DFT results

PBEsol (partly with r2SCAN force constants) + T-matrix and Boltzmann transport predicts that V on C's site in C (Fd-3m) (charge +1, V relaxed off the site, no free-carrier scattering, 1e20 defects/cm³, 300 K, relaxation-time approximation) (remark: the same calculation in r2SCAN missed its lab check on dopants that give free carriers; from a small supercell, whose images affect the defect strongly) has a cut-off frequency below which phonon modes account for 50% of the lattice heat conduction of 5.1 THz and a phonon mean-free-path threshold below which 50% of heat conduction occurs of 1800 nm.
PBEsol (partly with r2SCAN force constants) + T-matrix and Boltzmann transport gives interstitial Ta in 3C-SiC (F-43m) (charge +3, no free-carrier scattering, 1e20 defects/cm³, 300 K, relaxation-time approximation) (remark: the same calculation in r2SCAN missed its lab check on dopants that give free carriers; the defect's scattering is probably a little low; may not be converged in the phonon mesh; from a small supercell, whose images affect the defect strongly; rough, as a distortion around the defect is nearly unstable) a cut-off frequency below which phonon modes account for 50% of the lattice heat conduction of 4.6 THz and a phonon mean-free-path threshold below which 50% of heat conduction occurs of 61 nm.
HSE06 (partly with r2SCAN force constants) + T-matrix and Boltzmann transport gives the point defect Be_{Ga} in Ga1 In1 O4 Zn1 (R3m, rhombohedral) (ordered structure, -1 charge state, defect concentration 1×10²⁰ cm⁻³, 300 K, RTA, electron-phonon scattering neglected) (remark: the same calculation in r2SCAN missed its lab check on dopants that give free carriers; the defect's scattering is probably a little low; the real, disordered material conducts heat much less well) a cut-off frequency below which phonon modes account for 50% of the lattice heat conduction of 1.6 THz and a phonon mean-free-path threshold below which 50% of heat conduction occurs of 230 nm.
PBEsol (partly with r2SCAN force constants) + T-matrix and Boltzmann transport gives I on As's site in zinc-blende GaAs (F-43m) (charge +2, no free-carrier scattering, 1e20 defects/cm³, 300 K, relaxation-time approximation) (remark: the same calculation in r2SCAN missed its lab check on dopants that give free carriers; the defect's scattering is probably a little low) a cut-off frequency below which phonon modes account for 50% of the lattice heat conduction of 1.2 THz and a phonon mean-free-path threshold below which 50% of heat conduction occurs of 280 nm.
HSE06 (partly with r2SCAN force constants) + T-matrix and Boltzmann transport predicts that the point defect Te_{Si} in diamond cubic Si (charge state +2, free-carrier scattering neglected, defect concentration 1 × 10²⁰ cm⁻³, T = 300 K, RTA) (remark: the same calculation in r2SCAN missed its lab check on dopants that give free carriers) has a cut-off frequency below which phonon modes account for 50% of the lattice heat conduction of 1.5 THz and a phonon mean-free-path threshold below which 50% of heat conduction occurs of 880 nm.
PBEsol (partly with r2SCAN force constants) + T-matrix and Boltzmann transport predicts that the point defect Ga_{Sn} in rutile SnO2 (charge state -1, free-carrier scattering neglected, defect concentration 1 × 10²⁰ cm⁻³, T = 300 K, RTA) (remark: the same calculation in r2SCAN missed its lab check on dopants that give free carriers; the defect's scattering is probably a little low) has a cut-off frequency below which phonon modes account for 50% of the lattice heat conduction of 2.9 THz and a phonon mean-free-path threshold below which 50% of heat conduction occurs of 62 nm.
HSE06 (partly with r2SCAN force constants) + T-matrix and Boltzmann transport predicts that the point defect O_{i} in c-BN (charge state -2, free-carrier scattering neglected, defect concentration 1 × 10²⁰ cm⁻³, T = 300 K, RTA) (remark: the same calculation in r2SCAN missed its lab check on dopants that give free carriers; the defect's scattering is probably a little low) has a cut-off frequency below which phonon modes account for 50% of the lattice heat conduction of 4.9 THz and a phonon mean-free-path threshold below which 50% of heat conduction occurs of 1000 nm.
HSE06 (partly with r2SCAN force constants) + T-matrix and Boltzmann transport gives the point defect Ag_{Al} in wurtzite AlN (charge state -2, free-carrier scattering neglected, defect concentration 1 × 10²⁰ cm⁻³, T = 300 K, RTA) (remark: the same calculation in r2SCAN missed its lab check on dopants that give free carriers; the defect's scattering is probably a little low; from a small supercell, whose images affect the defect strongly) a cut-off frequency below which phonon modes account for 50% of the lattice heat conduction of 5.6 THz and a phonon mean-free-path threshold below which 50% of heat conduction occurs of 84 nm.